Simulation summary

When a Pt_Ge center in germanium (at the measured lattice, charge -1, spin 1/2, about Cs symmetry, nucleus: Pt with 4 Ge at 2.37 to 2.39 Å, part of the defect and with the most spin) is calculated with DFT-HSE06 (remark: transition-metal guests' couplings missed their lab check; sensitive to the k-mesh; rough, as it's sensitive to the k-mesh; the orbital term is left out, and may be large), the axial ¹⁹⁵Pt hyperfine coupling b (A∥ = a + 2b) is 218 MHz.